Computed values

amorphous Ge0.9Tb0.1O1.95 on GaN
functional: r2SCAN with hybrid band edges
remark: a learned potential made the glass; this method failed a lab check: barrier for electrons; 4f levels left out
electron barrier: 1.116 eV

InAs(111)A contacted by Sb(0001)
functional: r2SCAN+rVV10 with HSE06 band edges
remark: this method failed a lab check: a barrier's change between two metals on one substrate
electron barrier: 0.07 eV
hole barrier: 0.22 eV